Computed values

tetragonal Ag1 Au2 Mg2 Y2 Zn1 in P-4m2, no. 115 (constrained to the Mg2Sc2Au2AgZn lattice) was studied in GGA-PBEsol, where its average DOS within approximately ±0.2 eV of the Fermi level equals 0.529 states/eV per atom.
Sn2GeSi5 in P3m1 (-1.6% biaxial strain in the (0001) plane) was studied in PET-OMat-S (machine-learned potential), where its lowest zone-center optical phonon frequency (negative if imaginary) equals 45.18 cm-1.
Fr2Mn2Br5Cl in Amm2 was studied in HSE (remark: not the ground state), where its computed band gap equals 4.0 eV.
Within PET-OMat-S (machine-learned potential), orthorhombic B3 W2 in Imm2, no. 44 is found to have a lowest zone-center optical phonon frequency (negative if imaginary) of 135.0 cm-1.